transition state of the gas-phase ligand exchange Pt(CH3)2(cod) + AlI3 → Pt(CH3)(cod)I + Al(CH3)I2, singlet path; cod: 1,5-cyclooctadiene | ωB97X-D3(BJ) | length of the forming Al–C bond: 1.98 Å | Al–C Mayer bond order (forming bond): 0.98